First-principles data

## cubic hafnium(IV) nitride (I-43d), Hf-site Pd, 8.33% Pd
r2SCAN results
calculated HOMO-LUMO energy gap ΔE_HL: 0.000 eV

## Mg3Y3Rh2Zn (10-10) (P-62m), 19.2 Å film
HSE06 results
calculated band gap: 0.0 eV

## ZrIn6 (Fm-3m)
r2SCAN+SOC results
density of electronic states g(E) within roughly 0.4 eV on either side of the Fermi level: 0.521 states/eV per atom

## MnPdP (100) (P4/nmm), 5.4 Å film
HSE12s results
calculated band gap: 0.0 eV

## Mg2CoAl3 (P63/mmc), neutral Mg vacancy, 36-atom cell, from the pure elements
LDA results
remark: doubtful: it includes the strain energy of another functional's geometry
formation enthalpy: 1.9 eV

## Ni5Cu7 (P3m1)
MS-PBEl results
remark: doubtful: it includes the strain energy of another functional's geometry
formation energy: 0.0 eV/atom

## hexagonal chromium disilicide, Si-site Li, 1 in 18
r2SCAN+rVV10 results
remark: doubtful: it includes the strain energy of another functional's geometry
energy of substitution: 0.8 eV

## Ti6C5O (C2/m)
LDA results
remark: doubtful: it includes the strain energy of another functional's geometry
formation energy: -1.4 eV/atom

## CsGeO6I (P312), neutral F at an interstitial site, 27-atom cell
HSE06 results
calculated widest gap in the density of states around E_F: 3.415 eV
calculated HOMO-LUMO energy gap ΔE_HL: 0.849 eV
net spin magnetisation per cell: 1 μ_B
maximum local spin moment: 0.814 μ_B

## Zn6S5Se (P31m), neutral Zn vacancy (site 1 of 3), 36-atom cell, from the pure elements
PBEsol+D3 results
remark: doubtful: it includes the strain energy of another functional's geometry
formation enthalpy: 4.3 eV

## HgZn4S3Te2 (Cm), neutral interstitial Te, 30-atom cell
r2SCAN0 results
calculated widest gap in the density of states around E_F: 2.520 eV
calculated HOMO-LUMO energy gap ΔE_HL: 2.520 eV

## Al6PAs3Sb2 (P3m1), neutral Al vacancy (site 6 of 6), 48-atom cell, from the pure elements
SOGGA results
remark: doubtful
formation enthalpy: 1.6 eV

## MnCo3 (I4/mmm)
PBEsol+DMFT results
highest long-lived on-site d-electron moment in the paramagnetic (PM) phase: 1.729 μ_B
maximum short-time (τ = 0) d-shell moment: 2.597 μ_B
ratio of the quasiparticle effective mass to the band mass: 2.504

## Pb6SnSe4Te3 (Cm), neutral Se vacancy (site 2 of 4), 42-atom cell, from the pure elements
PBEsol results
formation enthalpy: 2.2 eV

## AlCu, (010)-cut slab, about 8 Å thick (on the ordered crystal's own axes), with Ti for the outermost Al
r2SCAN results
workfunction: 4.5 eV

## Rh3IrGe4 (Pm)
PBEsol results
density of electronic states g(E) within roughly 0.4 eV on either side of the Fermi level: 0.466 states/eV per atom